substitutional F at the O site in a-InGaZnO with In:Ga:Zn = 3:1:1, in place of an O atom that was bonded to Zn at 2.00 and 2.06 Å and In at 2.12 and 2.21 Å, Fermi level at the bottom of the conduction band, with 1/2 F2 and 1/2 O2 as references
functional: HISS
remark: a learned potential made the glass; not checked against measurements; one site in one model; in a larger cell the conduction band may take its electrons
defect formation energy E^f[X^q] for q = -1: 0.72 eV